Computed values

DFT-r2SCAN gives Ni-site Co (CoNi) (5-fold site) in orthorhombic scandium nickel germanide (ScNi<sub>2</sub>Ge<sub>3</sub>) (Fmmm) (1 in 8) a unit-cell parameter a of 5.581 Å, a unit-cell edge length b of 5.580 Å, a lattice parameter c of 23.84 Å, an average distance from the dopant site to its 5 nearest neighbors of 2.261 Å and a relative change in volume per atom of -0.042 %. DFT (LDA) predicts that O-site F (FO) (6-fold site) in monoclinic cesium calcium cadmium oxide (Cs<sub>2</sub>CaCd<sub>2</sub>O<sub>4</sub>) (C2/m) (1 in 12) (remark: doubtful: it includes the strain energy of another functional's geometry) has a ΔE<sub>sub</sub> of -0.92 eV. PET-OMat-S (machine-learned potential) gives the (1 0 0) surface plane of tetragonal scandium manganese germanide (Sc<sub>2</sub>MnGe<sub>2</sub>) (P4/mbm) (9.8 Å film) (remark: not the ground state) a surface energy γ of 1.59 J/m². DFT-r2SCAN gives Ni-site Zn (Zn<sub>Ni</sub>) (10-fold site) in tetragonal V-Ni-In compound VNi<sub>5</sub>In (P4/mmm) (1 in 20) a near-Fermi-level density of states (DOS, window half-width ≈ 0.4 eV) of 0.731 states/eV per atom. HISS gives the tetragonal Pt-Ag-Cu compound Pt<sub>4</sub>AgCu<sub>5</sub> (1 0 1) surface (P4/mmm) (5.4 Å film) a near-Fermi-level density of states (DOS, window half-width ≈ 0.2 eV) of 0.382 states/eV per atom. DFT-PBEsol gives the tetragonal C<sub>3</sub>Si<sub>2</sub>Ta (1 0 0) surface (I-4m2) (9.5 Å film) a surface energy γ of 1.98 J/m². DFT-PBEsol gives Ga-site Pb (PbGa) (site 1 of 2) in defect chalcopyrite manganese thiogallate (1 in 10) a net spin magnetisation per cell of 24 μB and a maximum local spin moment of 4.163 μB. rVV10 predicts that Se-site S (S<sub>Se</sub>) (next to 2 Sn and 1 V) in a sheet of vanadium tin selenide (VSnSe<sub>4</sub>) (12.5% S) has a near-Fermi-level density of states (DOS, window half-width ≈ 0.4 eV) of 0.477 states/eV per atom, an electron spin polarization in an energy window around E<sub>F</sub> of 41.45 %, a net spin magnetisation per cell of 2.22 μB and a maximum local spin moment of 1.147 μB. DFT-r2SCAN gives La-site Sr (SrLa) (3-fold site) in orthorhombic lanthanum platinum telluride (La<sub>7</sub>Pt<sub>2</sub>Te<sub>2</sub>) (Imm2) (1 in 21) a unit-cell parameter a of 4.163 Å, a unit-cell edge length b of 16.74 Å, a lattice parameter c of 10.20 Å, an average distance from the dopant site to its 3 nearest neighbors of 3.416 Å and a relative change in volume per atom of 0.605 %. DFT-HSE06 gives PtCu2Al (C2/m) a near-Fermi-level density of states (DOS, window half-width ≈ 0.2 eV) of 0.225 states/eV per atom and a mean carrier speed at the Fermi energy of 10.75 10⁵ m/s. HSE12s gives the monoclinic SeSr<sub>6</sub>Te<sub>5</sub> (0 1 0) surface (C2/m) (20.8 Å film) an ionization energy of 4.69 eV. PET-OMat-S (machine-learned potential) predicts that tetragonal zirconium titanium chromium nitride (Zr<sub>2</sub>Ti<sub>2</sub>CrN<sub>5</sub>) (I4mm) (remark: not the ground state) has a frequency of the lowest Γ-point optical mode (negative values denote imaginary frequencies) of 100.2 1/cm.